{"compound": "InGaZnO4 with an amorphous structure", "system": "O atom (bonded to 3 In; 3.25 Å from the defect) at an O vacancy (charge 0; the missing O was bonded to 3 In and 1 Ga; nearest metals Ga at 1.8 Å, In at 2.0 Å, In at 2.3 Å, In at 2.6 Å and Ga at 3.6 Å)", "method": "HSE06 on r²SCAN geometries", "remark": "such values missed their lab check; a learned potential made the glass; it may ionize in a larger cell", "¹⁷O NMR quadrupolar coupling parameter C_Q [MHz]": 4.75}